| crystal | space group | method | result |
|---|---|---|---|
| Ba2Mn2SbAs3 | Imm2 | r2SCAN+rVV10 | volume per atom 26.4 A^3/atom |
| LaLuSeS2 | Cmc21 | r2SCAN+rVV10 | crystal density 6.24 g cm⁻³; signed distance to the hull of all other phases (positive above) -10 meV per atom; atomization energy per atom 5.94 eV atom⁻¹ |